Simulation summary

La2UO6 (space group C2/m, no. 12) was studied in DFT-r2SCAN, where its K_0 equals 149 GPa. Within DFT-r2SCAN, RbBi3O4I2 (space group Amm2, no. 38) is found to have a mean atomic volume of 24 A^3/atom. YPd2Al3 (space group P6/mmm) was studied in DFT-r2SCAN, where its net magnetic moment μ equals 0.0 μB/atom. Within DFT-HSE06, RbPaS3 (space group Pm-3m) is found to have an E_f of -1.7 eV atom⁻¹.